Calculated properties

cubic Au3Cr (Pm-3m), (111) slab, t_film = 4.7 Å
functional: PBEsol
γ_surf: 1.09 J/m2